Simulation summary

Formula & Space group & System & Functional & Ionisation energy [eV] \\
\hline
spinel ZnIn2O4 & Fd-3m & (100) surface & DFT-r2SCAN & 6.06 \\
Cu(HSO$_{4}$)$_{2}$ (copper(II) bisulfate) & P2$_{1}$/c, no. 14 & (011)-oriented surface & r²SCAN+U+rVV10 & 8.67 \\
(100) Sr$_{3}$PbSe$_{4}$ surface & I4/mmm, no. 139 & - & r²SCAN+rVV10 & 4.40 \\
(100) WTe$_{2}$S$_{2}$O$_{15}$ surface & Cc, no. 9 & - & r²SCAN+D4 & 9.63 \\